[DFT-PBEsol] Pt impurity at the Sigma 11 (113) symmetric tilt boundary about [1-10] in fcc Ir, solute concentration at the boundary of 1 atom/0.86 nm² (remark: the same calculation in r2SCAN missed its lab check): impurity segregation energy from substitutional solution in bulk iridium, energetically most favourable site (negative if bound) = -0.18 eV